PBE0-D3(BJ)/SMD//B3LYP-D4 predicts that the aqueous oxidation of the Si-Si bond of SiH3-SiH3 (a cluster model of silicon) by peracetic acid with HF (3 further explicit waters, etchant at 1 mol/L, its parts already together, one-step oxidation) (remark: this method missed its lab check) has a Gibbs energy barrier at 25 °C (largest rise from the reactants or any minimum reached first) of 105.6 kJ/mol and a log10 of the Eyring rate per bond in s⁻¹ (25 °C, 1 mol/L of preassociated etchant) of -5.7.

r2SCAN-D4//ωB97X-D3(BJ) gives the formation of the BFI⁺/I⁻ ion pair in electron collisions with free BFI2 molecules (remark: not checked against measurements) a thermochemical threshold energy at 0 K of 7.85 eV.

PBEsol gives a Hf-on-Co substitution in B20 CoSi (remark: not checked against measurements) a relaxation volume of 15.7 Å³, a slope of the formation energy with tensile biaxial strain in the (001) plane of -288 meV/% and a slope of the formation energy with tensile strain under uniaxial stress along [100] of -104 meV/%.

LDA predicts that wurtzite ZnO with Na on 16.7% of the cation sites and Ga on 16.7% of the cation sites (stress-free, one quasi-random Zn32Na8Ga8O48 cell) (remark: not checked against measurements; the gap is narrow, which makes responses unsure) has a static permittivity perpendicular to c (at fixed strain) of 9.68 and a static permittivity along c (at fixed strain) of 10.03.

optB88-vdW//r2SCAN+rVV10 gives the reaction Ti(NMe2)4 → C8H23N4Ti* + H* (by C-H scission; Ti(NMe2)4 = tetrakis(dimethylamido)titanium) on clean Cu(111) (0.88 nm² cell) (remark: not checked against measurements) a reaction energy (from the separated reactants to the adsorbed products) of -0.47 eV.

r2SCAN+rVV10 predicts that the etch step (*O)3SiF + HCOOH(g) → (*O)2SiF(OCHO) + *OH (HCOOH breaking the Si-O back bond) on a-SiO2 (4.1 OH/nm²) (at the Si that starts bonded to F at 1.59, O at 1.60, O at 1.61 and O at 1.63 Å, whose 1.63 Å bond breaks, 1.45 nm² cell) (remark: one patch of a glass that a learned potential made; one site of one small amorphous model; the reference surface relaxed to a lower form; the surface is metastable, as it has a lower form) has a zero-point correction to the activation barrier (from the adsorbed state) of -0.05 eV, a zero-point correction to the transition-state energy (relative to the separated reactants) of 0.01 eV, a zero-point correction to the adsorption energy before reaction of 0.05 eV and a zero-point correction to the reaction energy (from the separated reactants to the product) of 0.00 eV.

PBE0-D3(BJ)/SMD//B3LYP-D4 with no outer waters predicts that the aqueous conversion of [Ce(HO2)3(H2O)3] (roughly tricapped trigonal prismatic, doublet, ligand bound by 3 O and 3 OH, protonated at coordinated O ×3) to [Ce(HO2)3(H2O)2] (dodecahedral, doublet, ligand bound by 3 O and 3 OH, protonated at coordinated O ×3) (balanced by liquid water; ligand, in any protonation state: peroxide) (remark: not checked against measurements) has a standard Gibbs energy change at 25 °C of -7.2 kJ/mol.

PBEsol predicts that polar orthorhombic (Pca21) HfO2 with Zr on 50% of the cation sites (stress-free, one quasi-random Hf16Zr16O64 cell, uniform polarization reversal with oxygen crossing the cation planes, through Pbcm) (remark: not checked against measurements) has a switching barrier of 152.3 meV per formula unit, an energy of the reversed state relative to the start, with the dopants left in place of 0.0 meV per formula unit and a spontaneous polarization (half the charge switched along c) of 66.9 μC/cm².

ωB97M-V//ωB97X-D3(BJ) predicts that the dissociative (e,2e) reaction of gas-phase VH4 leading to neutral VH3 and the H⁺ ion (remark: not checked against measurements) has a thermochemical threshold energy at 0 K of 15.07 eV.

CCSD(T)//PBE0-D3(BJ) gives the gas-phase reaction In(nPr)Cl2 → InHCl2 + propene (remark: not checked against measurements) an activation enthalpy at 298 K (one step) of 192.4 kJ/mol.

rev-vdW-DF2 gives MoH2Cp2 adsorbed on Si-terminated Mo5Si3(110) (remark: this method missed its lab check) an adsorption energy (negative if bound) of -1.57 eV and a formation energy (against Mo(s), CH4(g) and H2(g)) of 10.22 eV.

r2SCAN gives an O atom (bonded to 3 In at 2.04 to 2.12 Å) in non-crystalline In-Zn oxide of metal composition In:Zn = 1:1 (defect-free, quenched sample 1) (remark: such values missed their lab check; a learned potential made the glass) a quadrupole coupling C_Q of ¹⁷O of 4.18 MHz and a field-gradient asymmetry η of 0.41.

HSE06 ΔSCF on r2SCAN+rVV10 geometries gives an O atom (bonded to C, and to Al of the surface; one of 2 alike) of intact adsorbed CoCp(CO)2 on clean (0001)-oriented α-Al2O3 surface (coverage 0.73 per nm²) (remark: not checked against measurements; less sure, as electrons probably drifted into a level that the hole pulls down) a core-level O 1s binding-energy shift (relative to O bonded to C in gaseous CoCp(CO)2) of 0.74 eV.

HSE06 predicts that a N-on-O substitution neighboring a C-on-O substitution in m-ZrO2 (in its lowest form at each charge) (remark: not checked against measurements) has a change in formation energy at a hydrostatic volume change of -1.5% (charge +3, Fermi level at the valence band top) of 74 meV, a change in formation energy at a hydrostatic volume change of +1.5% (charge +3, Fermi level at the valence band top) of -136 meV, a change in formation energy at -2% biaxial strain in the (001) plane (charge +3, Fermi level at the valence band top) of -7 meV, a change in formation energy at +2% biaxial strain in the (001) plane (charge +3, Fermi level at the valence band top) of -198 meV, a change in formation energy at -1% strain under uniaxial stress along [100] (charge +3, Fermi level at the valence band top) of -41 meV and a change in formation energy at +1% strain under uniaxial stress along [100] (charge +3, Fermi level at the valence band top) of 23 meV.

optB88-vdW//rev-vdW-DF2 gives AlHBr2 on Mo(110) (remark: the same calculation in rev-vdW-DF2 missed its lab check; some starts fell apart, so it may be short-lived) an adsorption energy (negative if bound) of -2.86 eV and a formation energy (against Al(s), HBr(g) and H2(g)) of -4.74 eV.

CCSD(T)//ωB97X-D3(BJ) gives gaseous MnI(CO)2 (name: dicarbonyliodomanganese) (remark: not checked against measurements) a vertical ionization energy of 7.16 eV, an adiabatic ionization energy of 6.77 eV and an adiabatic electron affinity of 1.85 eV.

harmonic transition-state theory on rev-vdW-DF2 predicts that the reaction Cu(P(CH3)3)(acac)* → Cu(CH3C(O)CHC(CH2)O)(P(CH3)3)* + H* on Al-terminated θ-CuAl2(001) (acac: acetylacetonate) (remark: this method missed its lab check on barriers; a reactant or product has no intact minimum) has a log10 of the reaction probability per collision from the gas (300 °C) of 0.0.

RPBE on rescaled PBEsol geometries gives the B step (close-packed, with a triangular microfacet) on the (111) surface of Al3Sc (L12 structure, unreconstructed, one layer high, from the vicinal (221) surface with terraces 8.3 Å wide, lowest-energy edge termination in PBEsol at midway chemical potentials, whose least coordinated atom is Sc with 7 neighbours, with 0.33 more Sc atoms per period than the crystal and its terraces would have) (remark: the same calculation in r2SCAN+rVV10 missed its lab check) a step formation energy per period (chemical potentials midway between the pure elements' limits) of 536 meV, a step formation energy per length (chemical potentials midway between the pure elements' limits) of 91.6 meV/Å, a step formation energy per period (Al-rich, at pure Al's chemical potential) of 825 meV and a step formation energy per period (Sc-rich, at pure Sc's chemical potential) of 246 meV.

B2GP-PLYP-D3(BJ)//ωB97X-D3(BJ) gives the gas-phase dissociative ionization e⁻ + SiEt(NMe2) → Si(NMe2) + C2H5⁺ + 2 e⁻ (remark: not checked against measurements) a thermochemical threshold energy at 0 K of 10.88 eV.

r2SCAN on r2SCAN+rVV10 geometries predicts that intact adsorbed CO2 on Ru(0001) with one hcp-bound O atom per four top-layer Ru atoms (2×2 periodicity) (coverage 0.99 per nm²) has a work function with the adsorbate of 4.92 eV.

HSE06 ΔSCF on r2SCAN geometries gives a N-on-As substitution in zinc-blende GaAs (charge 0, atom: As with 4 Ga at 2.45 to 2.50 Å, 3.9 Å from the defect) (remark: such values missed their lab check; one k-point can split like atoms by about 0.3 eV) a core-level As 3d binding-energy shift (relative to the perfect crystal) of -0.02 eV.

PBE0-D3(BJ) on r2SCAN+rVV10 geometries gives one CO2 molecule in carbon-doped oxide (SiCOH) with one CH3 per Si (amorphous Si22C22O33H66 model) (at one cell's bottleneck, centred 1.48 Å from the nearest atom of the undisturbed glass, closest contact O to H 2.48 Å) (remark: not checked against measurements; the glass is a bond-switching model) a barrier to permeation (highest point of the easiest path through the glass, relative to the free gas) of 0.16 eV and a barrier to diffusion (highest point of the easiest path through the glass, relative to the lowest site) of 0.47 eV.

ωB97X-D3(BJ) predicts that gaseous SnMe(OMe)⁺ (doublet, cation of: methoxo(methyl)tin) has a Sn-C distance (center to ligand) of 2.208 Å, a Sn-O distance of 1.896 Å and a C-Sn-O angle of 104 degrees.

HSE06 (relaxed in HSE06) predicts that hydrogen-occupied oxygen vacancy (one H) in amorphous InGaZnO4 (Fermi level at the conduction band minimum, against ½O2 and ½H2) (remark: a learned potential made the glass; not checked against measurements) has a standard deviation over sites of the formation energy (charge +1) of 0.33 eV.